First-principles data

Within HSE06 on r2SCAN geometries, an O atom (bonded to 2 Ga and 1 Zn; 3.62 Å from the defect) at interstitial H (charge -1; as H on metal; nearest metals Zn at 1.6 Å, Zn at 1.7 Å, Zn at 3.1 Å, Zn at 3.5 Å and Ga at 3.5 Å) in non-crystalline Ga-Zn oxide of metal composition Ga:Zn = 1:5 (remark: such values missed their lab check; a learned potential made the glass; usually not the lowest form at this charge; includes a lasting rearrangement of the glass) is found to have a C_Q (e²qQ/h) of ¹⁷O of 5.41 MHz.

the ReCl₅···(CH₃)₂NNH₂ reactant complex on the gas-phase protonolysis pathway to Re(CH₃N(CH₃)NH)Cl₄ + HCl (2S+1 = 3) was studied in ωB97X-D3(BJ), where its H–Cl distance (bond formed in the reaction) equals 2.82 angstrom and its bond order (Mayer) of the H–Cl bond formed on going from reactants to products equals 0.00.

SnS-structured monolayer SnGeSSe with Ge and Se uppermost and Sn and S lowermost (diagonal-polar structure, own optimized cell) was studied in r²SCAN (remark: not checked against measurements), where its total energy with respect to the polar structure equals 75.39 meV per 4-atom cell.

Interstitial N in 3C-SiC (space group F-43m) (3C polytype, charge -1, C1 symmetry) was studied in r²SCAN, where its N–C bond length at the defect equals 1.426 angstrom and its net integrated spin magnetization equals 0 μ_B.

the elementary step RuCl₂(CO)₃* → RuCl₂(CO)₂* + CO* on Ru(0001) at an Cl precoverage of 3.9 nm⁻² (slab cell with a surface area of 1.02 nm²) was studied in optB88-vdW//rev-vdW-DF2 (remark: the same calculation in rev-vdW-DF2 missed its lab check on clean surfaces' barriers; the saddle has no imaginary mode on a rigid slab; the layer rearranges into a higher form than its reference, and a lower one may exist; any barrier to entering the layer is left out), where its transition-state energy relative to the gas-phase reactant equals -3.78 eV.

Within LAK on r2SCAN geometries, an In atom (bonded to 6 O; 3.60 Å from the defect) at an O vacancy with one H 2.6 Å away (charge -1; as H on metal; the missing O was bonded to 3 In; the metals nearest to the vacant site are In at 1.6 Å, In at 2.2 Å, In at 2.5 Å, In at 2.8 Å and Ga at 3.0 Å) in non-crystalline In-Ga oxide of metal composition In:Ga = 3:1 (remark: such values missed their lab check, which had only other elements; a learned potential made the glass; it may ionize in a larger cell; metals trap two of the electrons, and in HSE06 such forms are almost never as stable as charge +1) is found to have a ¹¹⁵In quadrupole coupling C_Q (eQV_zz/h) of -175 MHz.

the system of one H atom and an unsupported 1H-WSe₂ monolayer with one vacant Se site in its upper face (as landed from underneath) was studied in HSE06-D3(BJ) on r2SCAN+rVV10 geometries, where its total magnetic moment μ_tot (spin contribution) equals 1 μ_B, its magnitude of the largest atomic moment opposing the main one, in its PAW sphere equals 0.17 μ_B, its largest local magnetic moment (magnitude, within the PAW sphere) equals 0.50 μ_B and its theoretical band gap at Γ for a periodic sheet of 80 atoms equals 1.11 eV.

an added iridium atom in sp²-hybridized amorphous BN (q = +2, average of the lowest-energy sites of the cells) was studied in r²SCAN (remark: this method missed its lab check; the glass is a bond-switching model; an electronic state is unsure), where its d_NN of Ir equals 1.97 angstrom.

aqueous [NbO(C2H3O2)(C2H4O2)(OH)2(H2O)] (distorted octahedral, singlet, ligand bound by 2 carboxyl O, protonated at carboxyl O; ligand, in any protonation state: acetate) was studied in ωB97M-V/SMD//B3LYP-D4 with no outer waters, where its q_IAO(Nb) equals 1.81 e, its C₂H₄O₂ ligand charge (IAO) equals 0.07 e, its C₂H₃O₂ ligand charge (IAO) equals -0.52 e, its IAO-derived charge on the oxo (=O) ligand equals -0.66 e, its IAO charge on the water ligand equals 0.12 e and its mean IAO fragment charge per hydroxido ligand equals -0.41 e.

Within HSE, the V_O-Ti_Hf associate in HfO₂ (space group #29) (charge -1, spin 1/2, on the O site with 4 Hf at a mean 2.18 Å, about C1 symmetry, nucleus: Ti with 6 O at 1.99 to 2.56 Å, part of the defect and with the most spin) (remark: transition-metal guests' couplings missed their lab check; much of the isotropic part may be the PAW potential's error; the electron may be partly the host's own; the orbital term is left out, and may be large) is found to have a ⁴⁷Ti Fermi contact term a_iso of 38.3 MHz.

Within r2SCAN on r2SCAN+rVV10 geometries, a slab model of the orthorhombic Pca21 HfO₂ (111) surface (free-standing, 6 cation layers) (polar axis [001], (1×2) surface cell of 90 Å² with 2 × (OH⁻ adsorbed on the P+ surface, H⁺ on the P− surface) and 2 La_Hf + 1 V_O, dopants at the slab center) (remark: not checked against measurements) is found to have a dopant solution energy (source: hexagonal La₂O₃, sink: monoclinic HfO₂) of 0.774 eV per La.

Within HSE06 on r2SCAN+rVV10 geometries, polar orthorhombic (Pca21) HfO2 with uncompensated vacancies on 3.12% of the O sites ((001) film at +2% biaxial strain, Hf32O62 cell, uniform polarization reversal with oxygen crossing the cation planes, through Pbcm) is found to have a theoretical VBM–CBM gap (at the transition state) of 2.4 eV.